Computed values

At the r2SCAN+rVV10 level, an As-on-Mo substitution in 2H-molybdenum disulfide shows an unpaired electron number in the q = 0 state of 1, an unpaired electron number in the q = -1 state of 0.0, an unpaired electron number in the q = -2 state of 1, an As local moment for q = 0 (PAW sphere) of -0.01 μ_B and an As local moment for q = -2 (PAW sphere) of 0.03 μ_B.
According to rev-vdW-DF2, the reaction Mo(C6H6)(CO)3* → Mo(cyclo[CCHCHCHCHCH])(CO)3* + H* on Mo(110) precovered with 11.4 O per nm² (1.75 nm² surface supercell) (remark: this method missed its lab check on clean surfaces' barriers; the layer has a lower arrangement that the search missed; the layer rearranges into a higher form than its reference, and a lower one may exist) has an activation barrier for the back reaction starting from separately adsorbed products of 1.09 eV and an apparent activation barrier, referenced to the gas-phase reactant of -0.11 eV.